Computed values

* m-Hf₀.₅Zr₀.₅O₂ (010) slab in vacuum (P21/c, 6 cation layers), Hf and Zr ordered on alternate planes, bare slab biaxially strained by +3%: r²SCAN+rVV10 (remark: not checked against measurements) average bond length of 2-fold coordinated O at the surface with the higher vacuum level 2.00 Å, mean QTAIM charge of O coordinated by 2 cations at the surface with the higher vacuum level -1.24 e, average bond length of 3-fold coordinated O at the surface with the higher vacuum level 2.16 Å, mean QTAIM charge of O coordinated by 3 cations at the surface with the higher vacuum level -1.37 e, average bond length of 4-fold coordinated O at the surface with the higher vacuum level 2.27 Å, mean QTAIM charge of O coordinated by 4 cations at the surface with the higher vacuum level -1.39 e
* free-standing (111) slab of polar orthorhombic (Pca21) ZrO₂ with 5 cation layers, slab at +3% equibiaxial strain, polar axis along [001], coverage of 1 OH⁻ (positive face) and 1 H⁺ (negative face) per 49 Å²: r²SCAN+rVV10 (remark: not checked against measurements) mean d(M–O_2c) at the P⁻ surface 2.06 Å, mean Bader charge q_B of oxygen with 2 cation neighbours at the negatively polarised face -1.31 e, mean d(M–O_3c) at the P⁻ surface 2.19 Å, mean Bader charge q_B of oxygen with 3 cation neighbours at the negatively polarised face -1.34 e, mean d(M–O_4c) at the P⁻ surface 2.22 Å, mean Bader charge q_B of oxygen with 4 cation neighbours at the negatively polarised face -1.34 e
* free-standing (010) slab of polar orthorhombic (Pca21) HfO₂ with 12 cation layers, bulk P ∥ c, clean slab: r²SCAN+rVV10 (remark: not checked against measurements) avg. bond length of surface O (CN = 2) 1.98 Å, avg. Bader charge of surface O (CN = 2) -1.23 e, avg. bond length of surface O (CN = 4) 2.21 Å, avg. Bader charge of surface O (CN = 4) -1.36 e
* free-standing α-Al₂O₃(011̄2) thin film (corundum, R3̄c, 5 cation layers), indexed with a = 4.8 Å, b = 4.8 Å, c = 13.0 Å, no adsorbates: r²SCAN+rVV10 (remark: not checked against measurements) average bond length of 2-fold coordinated O at the surface with the higher vacuum level 1.71 Å, mean QTAIM charge of O coordinated by 2 cations at the surface with the higher vacuum level -1.60 e, average bond length of 3-fold coordinated O at the surface with the higher vacuum level 1.81 Å, mean QTAIM charge of O coordinated by 3 cations at the surface with the higher vacuum level -1.66 e
* unsupported (110) slab of rutile GeO₂ (space group P42/mnm) containing 4 cation layers, 2×1 lateral supercell (A = 36 Å²), top and bottom surfaces each carrying 4 H₂O: r²SCAN+rVV10 (remark: not checked against measurements) avg. bond length of surface O (CN = 2) 1.83 Å, avg. Bader charge of surface O (CN = 2) -1.28 e, avg. bond length of surface O (CN = 3) 1.89 Å, avg. Bader charge of surface O (CN = 3) -1.30 e, average metal–OH bond length of surface μ_1-OH 1.91 Å, average net charge from Bader analysis of surface OH coordinated to 1 metal center -0.66 e
* freestanding (001) film of orthorhombic TiO₂ (brookite, space group Pbca) with a thickness of 7 cation layers, indexed with a = 9.2 Å, b = 5.4 Å, c = 5.1 Å, no adsorbates: r²SCAN+rVV10 (remark: not checked against measurements) avg. bond length of surface O (CN = 2) 1.83 Å, avg. Bader charge of surface O (CN = 2) -1.12 e
* (100) slab in vacuum with 10 cation layers cleaved from bulk α-PbO₂-type SnO₂ (space group Pbcn), indexed with a = 4.7 Å, b = 5.7 Å, c = 5.2 Å, no adsorbates: r²SCAN+rVV10 (remark: not checked against measurements) avg. bond length of surface O (CN = 2) 1.98 Å, avg. Bader charge of surface O (CN = 2) -1.15 e, avg. bond length of surface O (CN = 3) 2.04 Å, avg. Bader charge of surface O (CN = 3) -1.30 e